Computed values

Compound & Space group & Case & Functional & Remark & Result \\
\hline
PbGe2 & I4_1/amd & - & DFT (LDA) & - & electronic density of states near the Fermi level (within about 0.2 eV) 0.198 states/eV per atom \\
A15 V3Ge & Pm-3n & -1.5% uniaxial strain along [001], other dimensions held & WC & - & electronic density of states near the Fermi level (within about 0.2 eV) 1.496 states/eV per atom \\
TiTa2Nb5 & I4/mmm & - & DFT-PBEsol & - & electronic density of states near the Fermi level (within about 0.2 eV) 1.547 states/eV per atom; isotropic shear modulus μ (Hill approximation) 46.84 GPa; isotropic Young's modulus in the Voigt–Reuss–Hill (VRH) scheme 129.4 GPa; elastic constant C11 255.8 GPa; elastic constant C12 144.7 GPa; elastic constant C13 143.2 GPa \\
RhPtNiAl3 & P3m1 & (0001) in-plane biaxial strain of -4.5% & BEEF-vdW & - & electronic density of states near the Fermi level (within about 0.2 eV) 0.511 states/eV per atom; elastic strain energy 61.57 meV atom⁻¹; avg. in-plane stress (+ = tension) -15.93 GPa \\
Hf4ZnO2S & P-6m2 & - & MS-PBEl & - & electronic density of states near the Fermi level (within about 0.2 eV) 0.639 states/eV per atom \\
BaPb2MgO & P4/mmm & - & DFT (r2SCAN) & - & electronic density of states near the Fermi level (within about 0.2 eV) 0.365 states/eV per atom; isotropic shear modulus μ (Hill approximation) 22.45 GPa; isotropic Young's modulus in the Voigt–Reuss–Hill (VRH) scheme 57.84 GPa; elastic constant C11 81.82 GPa; elastic constant C12 27.57 GPa; elastic constant C13 17.46 GPa \\
Cu3SbTe4 & I-42m & - & optB88-vdW & - & electronic density of states near the Fermi level (within about 0.2 eV) 0.431 states/eV per atom \\
TiVSi & P4/nmm & +2% [100] uniaxial strain & N12 & - & electronic density of states near the Fermi level (within about 0.2 eV) 0.547 states/eV per atom; elastic strain energy 0.087 meV atom⁻¹; uniaxial stress (tension positive) 0.064 GPa \\
TiPtS2Se2 & P-3m1 & P = 4.5 GPa & r2SCAN+D3(BJ) & - & electronic density of states near the Fermi level (within about 0.2 eV) 0.195 states/eV per atom \\
AgSn2 & Fm-3m & - & r2SCAN+SOC & doubtful & electronic density of states near the Fermi level (within about 0.2 eV) 0.488 states/eV per atom; average electron speed at the Fermi level 10.60 10⁵ m/s \\
YZrSnC & P-3m1 & - & DFT (r2SCAN) & - & electronic density of states near the Fermi level (within about 0.2 eV) 0.377 states/eV per atom \\
BaGa2Sn3 & P6/mmm & - & optB88-vdW & doubtful & electronic density of states near the Fermi level (within about 0.2 eV) 0.439 states/eV per atom \\